Calculated properties

With HSE06 hybrid DFT, we obtain for InAl₂P₂As [I4̄m2, tetragonal] a cell volume per atom of 22.9 A^3/atom.
Calculations on ordered Ca₂PCl₀.₅Br₀.₅ [P2/m, monoclinic] (cell parameters taken from Sr₄P₂ClBr) with WC yield a theoretical minimum direct band gap of 1.756 eV.
With MACE-MPA-0 (machine-learned potential), we obtain for MnCo₂Zn₄ [R3̄m, rhombohedral] (remark: doubtful: the cells may differ in a second way, such as a distortion that only some of them made, so their differences needn't come from the stated change; without LO-TO splitting) a top zone-centre optical mode of 236 cm^-1.
Calculations on CaCdNH [P6₃mc, hexagonal] with PBEsol+D3(BJ)-ATM yield a C13 of 43.52 GPa, a C33 of 89.29 GPa, a C44 of 37.91 GPa, a Poisson's ratio (Hill) of 0.245, a longitudinal acoustic velocity (polycrystalline average) of 5.139 km/s and a shear sound speed (polycrystalline) of 2.985 km/s.
Calculations on Co2CuAl [Fmmm] with PBEsol+SOC yield a theoretical band gap of 0.00 eV.
Calculations on Sr2AuAl7 [P-4m2] with MACE-MPA-0 (machine-learned potential) yield a C44 of 8.55 GPa, a Poisson's ratio (Hill) of 0.363, a longitudinal acoustic velocity (polycrystalline average) of 4.373 km/s, a shear sound speed (polycrystalline) of 2.029 km/s and a Debye temperature ΘD from the average sound velocity of 243.7 K.
With PET-OMat-S (machine-learned potential), we obtain for Be₃CdZn₂Se₆ [P3m1, trigonal] a cell volume per atom of 21.4 A^3/atom.
With DFT (PBEsol), we obtain for Mg₅TiAl₂ [C222, orthorhombic] an excess enthalpy over a mechanical mixture of I4/mmm Ti₃Al and I4/mmm Mg₃Al of 72.59 meV/atom, a Poisson's ratio (Hill) of 0.319, a longitudinal acoustic velocity (polycrystalline average) of 5.927 km/s, a shear sound speed (polycrystalline) of 3.057 km/s and a Debye temperature ΘD from the average sound velocity of 378.6 K.
With DFT-LDA, we obtain for Cu₃AsS₄ [P4̄3m, cubic] (remark: without LO-TO splitting) a top zone-centre optical mode of 344 cm^-1.
With PET-OMat-S (machine-learned potential), we obtain for Al₄PNSb₂ [P4̄m2, tetragonal] a bulk elastic modulus of 72 GPa.
Calculations on CsYSSe [R3m, rhombohedral] with r2SCAN meta-GGA (remark: doubtful) yield a harmonic mean of the directional hole effective masses of 0.679 m_0.
Calculations on SrPtSi3 [I4mm] (at 5 GPa) with DFT (PBEsol) yield a lowest Γ-point phonon frequency excluding acoustic modes (imaginary reported as negative) of 127.2 cm^-1.